Compound  Case  Functional  Remark  log10 of the net rate per site in s⁻¹ at 150 °C, ignoring competing reactions  log10 of the net rate per site in s⁻¹ at 250 °C, ignoring competing reactions  log10 of the net rate per site in s⁻¹ at 350 °C, ignoring competing reactions  log10 of the net rate per site in s⁻¹ at 450 °C, ignoring competing reactions
a-HfO2 surface covered with fluorine at 6.7 atoms/nm²  reaction F* + Hf(NEtMe)4 → NEtMe* + HfF(NEtMe)3 (Hf(NEtMe)4 = tetrakis(ethylmethylamido)hafnium), 1.19 nm² supercell, gas pressure 10 Pa  transition-state theory on rev-vdW-DF2//r2SCAN+rVV10  this method missed its lab check on sticking probabilities; a higher saddle may lie on the way; crowded by its periodic images; one patch of a glass that a learned potential made; the product can fall back, so it assumes a further step that takes 1 s; the slab has a lower form  1.2  4.0  3.4  1.9